Calculated properties

compound	symmetry	case	functional	incompressibility [GPa]
molybdenum rhenium cobalt phosphide (MoRe<sub>3</sub>Co<sub>2</sub>P<sub>3</sub>)	Amm2	spin-restricted	r²SCAN	292